Calculated properties

crystal  space group  system  functional  mean Sb 3d5/2 core-level binding energy from core-hole calculations [eV]  maximum Sb 3d5/2 BE difference between sites [eV]
NaLaSb2  P4/nmm, no. 129  element: Sb  r2SCAN, with a core hole  526.80  1.16